Relaxed structures from a DFT study of these cases:
- a P vacancy with added H near the interface of pseudomorphic In0.5Ga0.5As on InP(001)
- a P vacancy near the interface of pseudomorphic In0.5Ga0.5As on InP(001)

They can include metastable forms and reference structures, such as a clean host or a free molecule. Learned potentials proposed many of the starting structures, and made any amorphous part.

A periodic cell (As56Ga24HIn72P39, charge -2), relaxed in r2SCAN:
192
Lattice="11.8138 0 0 0 11.8138 0 0 0 35.5036" pbc="T T T"
As 4.376 1.567 0.757
As 10.281 1.564 0.758
As 1.536 4.334 0.757
As 7.44 4.332 0.757
As 4.376 7.471 0.758
As 10.283 7.473 0.756
As 1.533 10.238 0.755
As 7.442 10.241 0.757
Ga 2.952 2.954 2.235
Ga 8.858 2.952 2.234
In 0 5.904 2.199
In 5.906 5.903 2.202
Ga 2.951 8.859 2.234
Ga 8.86 8.86 2.234
In -0.001 11.809 2.201
In 5.906 11.811 2.2
As 1.592 1.468 3.685
As 7.499 1.466 3.686
As 4.295 4.453 3.689
As 10.203 4.453 3.685
As 1.592 7.373 3.687
As 7.499 7.374 3.686
As 4.295 10.36 3.685
As 10.202 10.36 3.688
In 5.895 2.96 5.148
In 11.802 2.962 5.149
In 5.894 8.867 5.148
In 11.802 8.867 5.148
Ga 2.941 0.011 5.169
Ga 8.848 0.01 5.173
Ga 2.94 5.917 5.175
Ga 8.848 5.917 5.169
As 4.298 1.492 6.626
As 10.205 1.494 6.628
As 7.475 4.449 6.623
As 1.566 4.45 6.629
As 4.296 7.402 6.63
As 10.204 7.399 6.625
As 1.567 10.359 6.622
As 7.473 10.356 6.626
In 5.883 0.019 8.119
In 11.792 0.019 8.116
Ga 2.931 2.974 8.094
Ga 8.836 2.976 8.095
In 5.885 5.924 8.114
In 11.789 5.93 8.12
Ga 2.925 8.886 8.095
Ga 8.836 8.88 8.094
As 1.566 1.515 9.567
As 7.47 1.518 9.567
As 4.281 4.446 9.565
As 10.184 4.448 9.57
As 1.556 7.436 9.568
As 7.471 7.42 9.566
As 4.276 10.357 9.571
As 10.186 10.354 9.563
Ga 2.917 0.034 11.046
Ga 8.828 0.03 11.031
Ga 2.917 5.944 11.023
Ga 8.823 5.938 11.043
In 5.871 2.982 11.068
In 11.783 2.985 11.061
In 5.869 8.884 11.061
In 11.77 8.899 11.076
As 4.27 1.504 12.521
As 10.188 1.491 12.501
As 1.549 4.502 12.494
As 7.448 4.491 12.516
As 4.27 7.395 12.503
As 10.174 7.402 12.518
As 1.542 10.403 12.522
As 7.454 10.392 12.496
Ga 8.829 2.994 13.949
In 5.862 0.026 14.019
In 11.776 0.064 14.05
Ga 2.902 3.021 13.964
In 5.847 5.945 14.042
In 11.784 5.958 14.03
Ga 2.899 8.886 13.961
Ga 8.79 8.896 13.969
As 7.461 1.556 15.422
As 10.173 4.446 15.434
As 4.247 10.338 15.431
As 10.176 10.326 15.43
As 1.54 1.623 15.463
As 4.234 4.457 15.485
As 1.565 7.452 15.47
As 7.409 7.48 15.47
Ga 2.879 0.05 16.845
Ga 8.819 0.033 16.84
Ga 8.814 5.967 16.856
In 5.858 2.99 16.956
In 11.795 3.106 17.036
Ga 2.897 5.964 16.992
In 5.747 8.868 17.032
In 11.769 8.903 16.994
As 4.311 1.399 18.342
As 10.226 1.433 18.303
As 7.405 4.581 18.339
As 1.565 10.459 18.341
As 7.382 10.474 18.301
As 10.257 7.254 18.358
As 4.164 7.399 18.55
As 1.433 4.717 18.552
In 8.811 8.878 19.827
In 11.781 0.024 19.875
In 2.901 2.986 19.908
In 8.812 2.967 19.892
In 5.875 0.016 19.952
In 5.848 5.949 19.956
In 2.609 8.889 20.324
In 11.762 6.205 20.354
P 10.333 10.301 21.297
P 7.421 1.439 21.386
P 1.476 1.453 21.388
P 4.544 4.282 21.387
P 10.305 4.345 21.398
P 7.402 7.386 21.39
P 4.485 10.316 21.413
H 2.499 6.942 21.691
In 0.247 8.571 22.154
In 8.918 11.751 22.826
In 0.007 2.92 22.86
In 5.983 2.864 22.904
In 3.124 5.788 22.859
In 8.9 5.884 22.87
In 5.943 8.843 22.887
In 2.965 11.752 22.868
P 1.436 10.133 24.14
P 10.498 7.423 24.154
P 10.38 1.406 24.338
P 1.526 4.403 24.309
P 7.447 10.306 24.349
P 4.448 1.425 24.354
P 7.427 4.394 24.36
P 4.513 7.322 24.377
In 0.019 5.919 25.714
In 2.953 8.828 25.724
In 8.99 8.789 25.714
In 0.074 11.661 25.695
In 2.975 2.919 25.799
In 8.915 2.904 25.799
In 5.973 5.866 25.843
In 5.943 11.764 25.803
P 1.494 1.39 27.232
P 10.397 4.413 27.25
P 7.415 1.441 27.286
P 4.457 4.394 27.296
P 1.504 7.348 27.259
P 7.478 7.363 27.266
P 4.445 10.281 27.257
P 10.385 10.291 27.266
In 0.039 2.899 28.701
In 2.972 5.882 28.74
In 8.916 5.868 28.74
In 0.039 8.82 28.735
In 5.952 8.82 28.712
In 2.984 11.772 28.728
In 8.903 11.769 28.729
In 5.937 2.917 28.752
P 4.444 1.448 30.232
P 10.36 1.458 30.22
P 1.501 4.381 30.218
P 7.422 4.398 30.229
P 4.457 7.367 30.221
P 10.368 7.362 30.239
P 1.51 10.3 30.231
P 7.414 10.299 30.222
In 2.974 2.926 31.717
In 8.888 2.925 31.716
In 0.028 5.869 31.681
In 5.931 5.883 31.677
In 2.984 8.835 31.717
In 8.883 8.832 31.717
In 0.024 11.789 31.676
In 5.932 11.782 31.678
P 1.484 1.435 33.193
P 7.393 1.435 33.188
P 4.452 4.435 33.187
P 10.358 4.433 33.195
P 1.49 7.339 33.187
P 7.392 7.343 33.192
P 4.454 10.342 33.195
P 10.358 10.343 33.188
In 0.013 2.935 34.647
In 5.92 2.936 34.641
In 0.014 8.842 34.638
In 5.92 8.843 34.647
In 2.969 5.891 34.695
In 8.873 5.891 34.696
In 2.967 11.799 34.696
In 8.874 11.798 34.694

A periodic cell (As56Ga24HIn72P39, charge -1, net moment 1 μB), relaxed in r2SCAN:
192
Lattice="11.8138 0 0 0 11.8138 0 0 0 35.5036" pbc="T T T"
As 4.378 1.566 0.755
As 10.284 1.565 0.755
As 1.537 4.333 0.756
As 7.442 4.332 0.754
As 4.376 7.471 0.754
As 10.287 7.474 0.753
As 1.536 10.239 0.753
As 7.444 10.241 0.756
Ga 2.955 2.951 2.234
Ga 8.861 2.951 2.232
In 0.001 5.904 2.198
In 5.907 5.903 2.198
Ga 2.954 8.857 2.232
Ga 8.863 8.859 2.233
In 0.001 11.809 2.198
In 5.908 11.81 2.199
As 1.596 1.463 3.684
As 7.504 1.463 3.684
As 4.299 4.451 3.686
As 10.206 4.45 3.683
As 1.597 7.37 3.684
As 7.503 7.37 3.683
As 4.299 10.357 3.684
As 10.207 10.357 3.686
In 5.9 2.957 5.143
In 11.806 2.958 5.144
In 5.898 8.864 5.144
In 11.806 8.864 5.143
Ga 2.945 0.005 5.168
Ga 8.852 0.006 5.169
Ga 2.945 5.913 5.17
Ga 8.852 5.912 5.167
As 4.305 1.487 6.623
As 10.211 1.489 6.626
As 1.573 4.443 6.625
As 7.482 4.442 6.623
As 4.302 7.396 6.628
As 10.211 7.394 6.623
As 1.573 10.349 6.623
As 7.48 10.349 6.623
In 5.89 0.012 8.11
In 11.798 0.012 8.109
Ga 2.938 2.966 8.088
Ga 8.843 2.968 8.092
In 5.891 5.917 8.108
In 11.797 5.921 8.111
Ga 2.932 8.876 8.094
Ga 8.842 8.873 8.088
As 1.575 1.505 9.563
As 7.478 1.507 9.566
As 4.289 4.438 9.563
As 10.194 4.442 9.568
As 1.565 7.418 9.571
As 7.481 7.411 9.562
As 4.286 10.35 9.567
As 10.193 10.346 9.562
Ga 2.927 0.024 11.036
Ga 8.836 0.02 11.027
Ga 2.928 5.929 11.025
Ga 8.834 5.93 11.034
In 5.88 8.877 11.049
In 5.879 2.972 11.058
In 11.793 2.975 11.05
In 11.776 8.884 11.064
As 4.282 1.49 12.516
As 10.2 1.482 12.499
As 1.56 4.479 12.501
As 7.462 4.478 12.508
As 4.287 7.386 12.5
As 10.178 7.396 12.52
As 1.556 10.383 12.509
As 7.463 10.379 12.498
Ga 8.837 2.982 13.938
Ga 2.914 8.875 13.947
In 5.872 0.016 14.012
In 11.787 0.038 14.025
Ga 2.919 2.998 13.963
In 5.873 5.938 14.026
In 11.792 5.946 14.014
Ga 8.797 8.887 13.971
As 7.475 1.542 15.419
As 10.178 4.439 15.426
As 4.263 10.319 15.432
As 10.185 10.321 15.432
As 1.563 1.569 15.457
As 4.263 4.449 15.468
As 1.575 7.444 15.456
As 7.422 7.467 15.487
Ga 8.822 0.021 16.843
Ga 2.915 0.021 16.86
In 5.88 2.985 16.941
Ga 2.919 5.955 16.945
Ga 8.838 5.956 16.867
In 11.787 3.045 16.975
In 5.759 8.863 17.041
In 11.783 8.891 16.971
As 4.344 1.387 18.333
As 10.22 1.432 18.309
As 7.411 4.583 18.342
As 7.407 10.452 18.321
As 1.486 4.623 18.445
As 10.293 7.261 18.377
As 1.539 10.458 18.356
As 4.153 7.38 18.552
In 5.889 0.009 19.947
In 11.78 0.057 19.888
In 2.936 2.965 19.891
In 8.835 2.995 19.896
In 8.85 8.874 19.852
In 5.863 5.958 19.953
In 0.074 6.07 20.21
In 2.584 8.889 20.273
P 10.352 10.326 21.322
P 1.481 1.482 21.391
P 7.413 1.468 21.381
P 4.523 4.32 21.377
P 10.355 4.381 21.403
P 7.402 7.405 21.386
P 4.441 10.324 21.394
H 1.643 6.139 21.645
In 0.336 8.79 22.351
In 2.966 5.704 22.831
In 8.924 5.921 22.845
In 8.89 11.767 22.829
In 2.995 0.005 22.87
In 0.004 2.916 22.892
In 5.985 2.913 22.9
In 5.9 8.842 22.859
P 10.563 7.432 24.118
P 1.48 10.27 24.231
P 10.34 1.423 24.341
P 7.438 4.443 24.335
P 4.387 7.316 24.264
P 7.422 10.292 24.321
P 4.481 1.456 24.362
P 1.506 4.326 24.403
In 0.028 5.914 25.74
In 2.95 8.835 25.743
In 9.006 8.807 25.677
In 8.89 2.936 25.804
In 5.911 5.896 25.771
In 0.036 11.737 25.752
In 5.954 11.766 25.805
In 2.997 2.887 25.862
P 7.456 7.372 27.196
P 1.491 1.398 27.283
P 7.412 1.453 27.282
P 4.468 4.417 27.291
P 10.38 4.43 27.254
P 1.501 7.361 27.264
P 4.449 10.287 27.253
P 10.372 10.295 27.261
In 0.03 2.928 28.723
In 2.977 5.894 28.747
In 8.88 5.887 28.722
In 0.029 8.828 28.743
In 5.966 8.827 28.7
In 8.895 11.78 28.735
In 5.937 2.931 28.756
In 2.983 11.758 28.753
P 4.443 1.457 30.226
P 10.357 1.466 30.218
P 1.503 4.4 30.221
P 7.418 4.409 30.227
P 4.468 7.379 30.211
P 10.346 7.367 30.223
P 1.502 10.294 30.241
P 7.412 10.305 30.217
In 2.971 2.932 31.72
In 8.885 2.933 31.719
In 0.016 5.884 31.678
In 5.929 5.89 31.681
In 2.988 8.834 31.722
In 8.879 8.84 31.721
In 0.021 11.796 31.682
In 5.929 11.79 31.679
P 1.484 1.441 33.19
P 7.393 1.439 33.184
P 4.45 4.439 33.184
P 10.358 4.439 33.191
P 1.488 7.342 33.182
P 7.391 7.348 33.191
P 4.454 10.347 33.191
P 10.356 10.348 33.186
In 0.012 2.94 34.647
In 5.919 2.94 34.641
In 0.015 8.846 34.638
In 5.92 8.847 34.648
In 2.965 5.892 34.695
In 8.873 5.895 34.697
In 2.966 11.802 34.697
In 8.872 11.802 34.695

A periodic cell (As56Ga24HIn72P39), relaxed in r2SCAN:
192
Lattice="11.8138 0 0 0 11.8138 0 0 0 35.5036" pbc="T T T"
As 4.371 1.567 0.758
As 10.276 1.565 0.758
As 1.53 4.335 0.756
As 7.435 4.332 0.757
As 4.37 7.472 0.757
As 10.278 7.473 0.757
As 1.527 10.238 0.754
As 7.437 10.241 0.758
Ga 2.951 2.953 2.235
Ga 8.857 2.952 2.235
In 5.904 5.905 2.201
In 11.812 5.905 2.2
Ga 2.949 8.859 2.234
Ga 8.858 8.86 2.236
In 5.905 11.813 2.201
In 11.811 11.811 2.2
As 1.597 1.461 3.686
As 7.504 1.461 3.686
As 4.299 4.449 3.688
As 10.207 4.449 3.685
As 1.597 7.368 3.686
As 7.504 7.368 3.686
As 4.299 10.355 3.685
As 10.207 10.356 3.687
In 5.903 2.956 5.142
In 11.81 2.958 5.143
In 5.902 8.864 5.142
In 11.81 8.864 5.143
Ga 2.949 0.003 5.169
Ga 8.856 0.004 5.169
Ga 2.948 5.911 5.17
Ga 8.857 5.911 5.168
As 4.313 1.483 6.625
As 10.218 1.485 6.625
As 1.581 4.438 6.628
As 7.49 4.435 6.625
As 4.312 7.391 6.625
As 10.219 7.391 6.626
As 1.583 10.341 6.627
As 7.488 10.344 6.625
In 5.901 0.009 8.108
In 11.809 0.009 8.103
Ga 2.948 2.961 8.087
Ga 8.854 2.962 8.089
In 5.902 5.915 8.103
In 11.807 5.919 8.111
Ga 2.949 8.867 8.091
Ga 8.854 8.87 8.086
As 1.59 1.495 9.563
As 7.495 1.496 9.57
As 4.305 4.431 9.564
As 10.209 4.433 9.568
As 1.59 7.403 9.574
As 7.496 7.402 9.562
As 4.303 10.339 9.569
As 10.21 10.342 9.562
Ga 2.944 0.012 11.028
Ga 8.856 0.012 11.028
In 11.81 2.965 11.044
Ga 2.947 5.909 11.03
Ga 8.85 5.921 11.026
In 5.902 8.87 11.046
In 11.811 8.886 11.048
In 5.9 2.968 11.051
As 4.306 1.474 12.508
As 10.222 1.475 12.505
As 1.588 4.442 12.513
As 7.483 4.467 12.512
As 4.305 7.382 12.502
As 10.226 7.379 12.494
As 1.572 10.388 12.519
As 7.494 10.362 12.504
Ga 8.862 2.974 13.938
Ga 2.933 8.872 13.937
Ga 8.872 8.873 13.936
In -0.001 0.049 14.04
In 5.9 0.013 13.998
Ga 2.941 2.943 13.973
In 0.002 5.922 13.997
In 5.882 5.922 14.016
As 7.506 1.527 15.421
As 10.227 4.41 15.435
As 1.592 7.43 15.442
As 7.518 7.425 15.422
As 4.281 10.323 15.425
As 10.226 10.312 15.443
As 1.585 1.542 15.53
As 4.269 4.415 15.458
Ga 8.875 0.029 16.842
In 5.89 2.959 16.922
Ga 2.9 5.908 16.907
Ga 8.874 5.914 16.855
In 5.919 8.896 16.89
Ga 2.935 11.774 16.923
In 0.024 3.08 17.044
In 11.801 8.847 16.971
As 10.314 1.373 18.338
As 7.481 4.502 18.319
As 4.437 7.252 18.297
As 7.418 10.496 18.31
As 4.323 1.414 18.352
As 10.26 7.273 18.376
As 1.582 10.313 18.467
As 1.444 4.759 18.553
In 8.814 8.895 19.837
In 5.909 0.065 19.933
In 2.883 3.003 19.879
In 8.901 2.951 19.887
In 5.971 5.889 19.921
In 3.181 8.777 19.981
In 0.006 11.782 19.96
In 11.773 6.298 20.348
P 4.482 4.377 21.341
P 1.466 1.495 21.392
P 7.405 1.509 21.39
P 10.332 4.423 21.394
H 2.832 7.442 21.392
P 7.395 7.404 21.389
P 10.316 10.287 21.365
P 4.513 10.363 21.427
In 11.742 8.479 22.525
In 3.148 5.987 22.77
In 2.897 11.756 22.85
In 8.89 11.812 22.844
In 5.893 2.906 22.894
In 0.008 2.986 22.864
In 8.815 5.847 22.874
In 5.974 8.882 22.899
P 1.384 10.118 24.121
P 1.529 4.549 24.216
P 4.383 1.433 24.323
P 10.368 1.468 24.321
P 10.295 7.342 24.323
P 7.354 4.384 24.362
P 4.49 7.413 24.366
P 7.421 10.37 24.359
In 2.936 2.987 25.749
In 0.021 11.693 25.689
In 8.876 2.92 25.813
In 0.006 5.91 25.774
In 5.916 5.879 25.842
In 2.904 8.862 25.759
In 8.876 8.854 25.809
In 5.89 11.81 25.814
P 1.464 1.433 27.179
P 7.38 1.46 27.286
P 4.412 4.411 27.282
P 10.358 4.416 27.26
P 1.475 7.37 27.272
P 7.393 7.374 27.286
P 4.403 10.315 27.254
P 10.361 10.322 27.272
In 2.945 0.006 28.723
In 0.006 2.902 28.712
In 5.889 8.846 28.744
In 5.904 2.94 28.758
In 2.942 5.894 28.761
In 8.878 5.89 28.753
In 0.009 8.845 28.758
In 8.869 11.793 28.75
P 4.417 1.468 30.225
P 10.336 1.468 30.224
P 1.472 4.384 30.212
P 7.393 4.412 30.226
P 4.418 7.377 30.233
P 10.338 7.378 30.234
P 1.489 10.331 30.221
P 7.384 10.31 30.219
In 2.951 2.94 31.729
In 8.864 2.941 31.726
In 0.003 5.88 31.684
In 5.91 5.896 31.69
In 8.857 8.846 31.728
In 2.953 8.857 31.729
In 0.002 11.801 31.691
In 5.907 11.799 31.684
P 1.469 1.443 33.194
P 7.376 1.443 33.185
P 4.435 4.442 33.187
P 10.341 4.441 33.192
P 1.469 7.347 33.182
P 7.376 7.35 33.193
P 10.34 10.349 33.188
P 4.437 10.352 33.192
In 5.907 2.944 34.646
In 11.812 8.848 34.644
In 0 2.944 34.652
In 2.954 5.901 34.698
In 8.861 5.899 34.703
In 5.907 8.853 34.651
In 2.954 11.807 34.703
In 8.86 11.806 34.699

A periodic cell (As56Ga24HIn72P39, charge +1, net moment 1 μB), relaxed in r2SCAN:
192
Lattice="11.8138 0 0 0 11.8138 0 0 0 35.5036" pbc="T T T"
As 4.373 1.573 0.768
As 10.279 1.571 0.767
As 1.53 4.339 0.768
As 7.437 4.338 0.768
As 4.37 7.478 0.766
As 10.28 7.48 0.768
As 1.53 10.246 0.768
As 7.438 10.246 0.768
In 0.001 0.005 2.209
In 5.908 0.005 2.209
Ga 2.954 2.958 2.244
Ga 8.861 2.957 2.244
In 0.001 5.912 2.209
In 5.907 5.912 2.208
Ga 2.954 8.864 2.243
Ga 8.861 8.865 2.244
As 1.605 1.464 3.69
As 7.512 1.464 3.69
As 4.307 4.452 3.689
As 10.214 4.452 3.689
As 1.605 7.371 3.69
As 7.512 7.371 3.69
As 4.307 10.358 3.688
As 10.214 10.359 3.69
In 0.005 2.961 5.141
In 5.912 2.961 5.14
In 0.006 8.867 5.141
In 5.912 8.868 5.141
Ga 2.959 0.006 5.168
Ga 8.866 0.006 5.168
Ga 2.959 5.914 5.168
Ga 8.867 5.913 5.168
As 4.326 1.484 6.621
As 10.232 1.484 6.621
As 1.596 4.436 6.622
As 7.503 4.435 6.621
As 4.325 7.392 6.622
As 10.234 7.39 6.623
As 1.596 10.342 6.621
As 7.502 10.343 6.622
In 0.01 0.009 8.093
In 5.918 0.01 8.096
Ga 2.964 2.962 8.077
Ga 8.87 2.961 8.078
In 0.013 5.917 8.098
In 5.918 5.916 8.092
Ga 2.963 8.87 8.079
Ga 8.87 8.868 8.077
As 1.608 1.492 9.552
As 7.516 1.492 9.558
As 4.324 4.431 9.552
As 10.229 4.431 9.554
As 1.611 7.402 9.56
As 7.515 7.398 9.553
As 4.322 10.339 9.555
As 10.228 10.339 9.553
Ga 2.966 0.012 11.006
Ga 8.876 0.008 11.01
In 0.014 2.962 11.024
In 5.921 2.966 11.027
Ga 2.977 5.919 11.009
Ga 8.874 5.917 11.007
In 0.009 8.872 11.027
In 5.922 8.87 11.024
As 4.33 1.476 12.486
As 10.243 1.47 12.49
As 1.603 4.462 12.479
As 7.513 4.457 12.489
As 4.35 7.373 12.495
As 10.233 7.38 12.489
As 1.604 10.363 12.484
As 7.513 10.357 12.489
Ga 2.969 2.979 13.909
Ga 8.878 2.965 13.918
Ga 2.972 8.868 13.908
Ga 8.871 8.867 13.93
In 0.019 0.008 13.982
In 5.924 0.011 13.97
In 0.019 5.923 13.973
In 5.952 5.926 14.002
As 1.621 1.534 15.408
As 7.527 1.516 15.41
As 4.323 4.421 15.416
As 10.233 4.418 15.417
As 1.618 7.431 15.411
As 4.325 10.309 15.404
As 10.234 10.304 15.422
As 7.552 7.427 15.471
Ga 2.981 0.016 16.809
Ga 8.875 0.001 16.828
Ga 2.983 5.943 16.835
In 0.004 2.962 16.905
In 5.931 2.973 16.897
Ga 8.932 5.918 16.893
In 0.033 8.875 16.924
In 5.894 8.866 16.935
As 4.405 1.366 18.305
As 10.268 1.395 18.324
As 1.592 4.523 18.318
As 7.458 4.557 18.334
As 7.477 10.428 18.329
As 1.566 10.473 18.316
As 4.311 7.329 18.386
As 10.403 7.274 18.437
In 0.029 0.04 19.9
In 2.981 2.914 19.852
In 8.849 2.96 19.873
In 5.898 5.934 19.915
In 8.862 8.829 19.878
In 5.932 11.808 19.919
In 0.1 5.777 20.035
In 2.856 8.892 19.986
P 4.441 4.394 21.348
P 10.332 10.353 21.335
P 1.472 1.519 21.388
P 7.369 1.517 21.382
P 10.324 4.377 21.424
P 7.364 7.414 21.39
P 4.448 10.343 21.387
H 1.401 6.295 21.475
In 2.98 0.038 22.824
In 2.854 5.773 22.775
In 8.835 5.908 22.831
In 8.819 0.007 22.852
In 11.781 2.91 22.913
In 5.902 2.962 22.896
In 5.872 8.858 22.878
In 11.651 9.095 23.045
P 4.304 7.348 24.231
P 7.378 4.451 24.341
P 10.348 7.36 24.32
P 7.369 10.324 24.336
P 10.298 1.442 24.36
P 4.428 1.48 24.352
P 1.438 4.4 24.366
P 1.526 10.385 24.357
In 2.955 2.944 25.842
In 8.837 2.956 25.831
In 5.835 5.91 25.768
In 2.944 8.828 25.826
In 8.843 8.858 25.826
In 5.903 11.807 25.827
In 11.793 0.01 25.857
In 0.001 5.904 25.851
P 1.467 1.477 27.307
P 7.368 1.473 27.298
P 4.417 4.439 27.295
P 10.32 4.431 27.294
P 1.464 7.383 27.31
P 7.339 7.369 27.251
P 4.418 10.324 27.28
P 10.325 10.323 27.299
In 8.848 0 28.784
In 5.895 2.955 28.779
In 11.799 2.959 28.787
In 2.945 5.906 28.795
In 8.825 5.907 28.765
In 5.899 8.858 28.771
In 11.799 8.857 28.796
In 2.946 11.8 28.782
P 4.413 1.482 30.243
P 10.322 1.483 30.25
P 7.375 4.422 30.249
P 4.421 7.394 30.25
P 10.304 7.384 30.241
P 7.378 10.325 30.245
P 1.471 4.422 30.254
P 1.473 10.326 30.255
In 5.899 0.001 31.711
In 11.807 0.002 31.718
In 5.899 5.908 31.718
In 11.796 5.908 31.712
In 2.945 2.95 31.756
In 8.851 2.955 31.755
In 2.949 8.86 31.759
In 8.849 8.86 31.756
P 1.464 1.453 33.209
P 7.37 1.453 33.204
P 4.429 4.452 33.206
P 10.334 4.453 33.208
P 1.46 7.359 33.203
P 7.371 7.361 33.21
P 4.431 10.363 33.207
P 10.335 10.36 33.205
In 2.95 0.003 34.721
In 8.856 0.003 34.718
In 5.903 2.956 34.666
In 11.81 2.957 34.667
In 2.947 5.908 34.717
In 8.856 5.91 34.722
In 5.903 8.864 34.668
In 11.81 8.863 34.665

A periodic cell (As56Ga24HIn72P39, charge +2), relaxed in r2SCAN:
192
Lattice="11.8138 0 0 0 11.8138 0 0 0 35.5036" pbc="T T T"
As 4.368 1.569 0.774
As 10.274 1.568 0.772
As 1.526 4.335 0.773
As 7.433 4.334 0.773
As 4.366 7.475 0.77
As 10.275 7.475 0.774
As 1.526 10.241 0.773
As 7.433 10.242 0.773
In 5.905 0.001 2.211
In 11.811 0.002 2.211
Ga 2.951 2.954 2.247
Ga 8.858 2.954 2.246
In 5.904 5.909 2.21
In 11.812 5.908 2.212
Ga 2.951 8.861 2.246
Ga 8.858 8.861 2.247
As 1.603 1.459 3.691
As 7.51 1.459 3.691
As 4.304 4.449 3.69
As 10.212 4.448 3.69
As 1.603 7.366 3.69
As 7.509 7.366 3.691
As 4.304 10.355 3.689
As 10.212 10.355 3.69
In 0.004 2.957 5.136
In 5.911 2.956 5.135
In 0.004 8.863 5.136
In 5.911 8.864 5.136
Ga 2.958 0.002 5.164
Ga 8.864 0.002 5.165
Ga 2.957 5.91 5.165
Ga 8.865 5.909 5.165
As 4.326 1.48 6.618
As 10.231 1.48 6.618
As 1.595 4.431 6.619
As 7.502 4.429 6.618
As 4.324 7.388 6.618
As 10.233 7.387 6.619
As 1.595 10.336 6.618
As 7.502 10.337 6.619
In 0.01 0.004 8.082
In 5.918 0.006 8.085
Ga 2.964 2.958 8.068
Ga 8.871 2.957 8.069
In 0.012 5.912 8.087
In 5.917 5.912 8.081
Ga 2.965 8.866 8.068
Ga 8.871 8.864 8.068
As 1.609 1.486 9.544
As 4.325 4.428 9.546
As 10.23 4.427 9.548
As 7.516 7.392 9.545
As 4.324 10.335 9.547
As 10.23 10.336 9.546
As 7.518 1.486 9.55
As 1.614 7.395 9.551
Ga 2.969 0.008 10.99
Ga 8.879 0.006 10.996
In 0.015 2.956 11.007
In 5.925 2.962 11.01
Ga 2.977 5.914 10.993
Ga 8.874 5.912 10.992
In 0.015 8.867 11.008
In 5.926 8.867 11.006
As 4.336 1.47 12.474
As 10.245 1.468 12.482
As 7.518 4.448 12.481
As 1.607 4.452 12.467
As 4.352 7.371 12.482
As 10.239 7.375 12.473
As 1.607 10.36 12.474
As 7.516 10.352 12.478
Ga 2.978 2.973 13.886
Ga 8.882 2.959 13.907
In 0.012 5.906 13.948
Ga 2.981 8.87 13.882
Ga 8.886 8.869 13.902
In 0.021 0.006 13.963
In 5.933 0.012 13.952
In 5.949 5.917 13.975
As 1.619 1.54 15.393
As 7.533 1.511 15.407
As 4.329 4.409 15.403
As 10.237 4.409 15.416
As 1.618 7.426 15.38
As 7.578 7.406 15.435
As 4.33 10.308 15.393
As 10.234 10.309 15.412
Ga 2.992 0.041 16.773
Ga 8.879 0.001 16.825
Ga 2.947 5.913 16.783
In 0.007 2.958 16.906
In 5.939 2.967 16.888
Ga 8.935 5.905 16.885
In 0.012 8.836 16.879
In 5.955 8.87 16.866
As 4.407 1.366 18.305
As 10.284 1.377 18.333
As 1.591 4.528 18.325
As 7.47 4.542 18.335
As 4.406 7.238 18.302
As 7.479 10.43 18.331
As 1.506 10.506 18.266
As 10.392 7.277 18.431
In 3.291 9.184 19.543
In 2.991 2.921 19.849
In 5.967 0.033 19.924
In 8.884 2.969 19.875
In 8.863 8.832 19.879
In 0.022 0.047 19.953
In 0.107 5.814 20.027
In 5.939 5.897 19.958
P 1.47 1.543 21.392
P 7.385 1.54 21.396
P 4.43 4.396 21.365
P 10.351 4.406 21.43
H 1.482 6.479 21.444
P 7.376 7.417 21.398
P 10.33 10.336 21.362
P 4.463 10.357 21.415
In 2.933 0.048 22.839
In 2.854 5.799 22.789
In 8.827 5.897 22.849
In 8.811 0.014 22.87
In 11.776 2.923 22.934
In 5.888 2.958 22.915
In 5.887 8.832 22.904
In 11.518 9.128 23.192
P 4.302 7.354 24.248
P 7.357 10.33 24.346
P 10.296 1.447 24.369
P 4.413 1.466 24.353
P 1.435 4.419 24.366
P 7.367 4.444 24.351
P 10.29 7.332 24.39
P 1.508 10.371 24.368
In 2.946 2.947 25.847
In 5.829 5.904 25.789
In 5.888 11.807 25.848
In 11.785 0.018 25.883
In 8.829 2.953 25.851
In -0.001 5.894 25.889
In 2.938 8.827 25.855
In 8.799 8.862 25.88
P 1.463 1.484 27.315
P 7.358 1.471 27.307
P 4.407 4.434 27.301
P 10.31 4.423 27.312
P 1.457 7.384 27.328
P 7.311 7.362 27.283
P 4.408 10.325 27.296
P 10.314 10.326 27.312
In 8.837 0.001 28.805
In 5.886 2.953 28.795
In 11.79 2.954 28.809
In 2.939 5.901 28.813
In 8.818 5.903 28.788
In 5.879 8.857 28.802
In 11.788 8.859 28.816
In 2.936 11.803 28.8
P 4.406 1.481 30.254
P 10.313 1.48 30.263
P 1.464 4.418 30.265
P 7.366 4.418 30.26
P 4.407 7.388 30.268
P 10.296 7.383 30.252
P 1.464 10.327 30.264
P 7.369 10.323 30.257
In 5.891 0 31.726
In 11.799 0 31.733
In 5.892 5.905 31.734
In 11.79 5.906 31.725
In 2.939 2.948 31.772
In 8.843 2.953 31.771
In 2.937 8.859 31.776
In 8.841 8.858 31.771
P 7.364 1.45 33.214
P 1.458 1.45 33.218
P 4.422 4.449 33.215
P 10.328 4.451 33.215
P 1.452 7.356 33.213
P 7.365 7.357 33.218
P 4.424 10.36 33.215
P 10.329 10.357 33.214
In 2.945 0 34.731
In 8.85 0 34.728
In 5.897 2.953 34.675
In 11.804 2.954 34.675
In 2.941 5.906 34.726
In 8.851 5.907 34.731
In 5.897 8.861 34.675
In 11.803 8.86 34.675
